DFT results

K$_2$ZnS$_2$ (space group Ibam) was studied in G0W0 from r2SCAN, where its calculated minimum direct gap minus fundamental gap from G0W0, excluding exciton binding equals 0.00 eV.